Task: estimate the HSE06 result for NaHfCl14 (space group P1, #1).
Answer: computed least direct gap 1.33 eV and computed band gap with spin-orbit coupling 1.27 eV